crystal & space group & case & functional & result \\
\hline
ZnCdSeTe & P3m1, trigonal & +1.6% strain applied along the [11-20] axis & Stillinger-Weber (force field) & strain energy Es 1.493 meV atom⁻¹; uniaxial stress (tension positive) 1.077 GPa \\
perovskite lanthanum indate & - & +1.5% strain applied along the [010] axis & WC & calculated Eg^dir 2.586 eV \\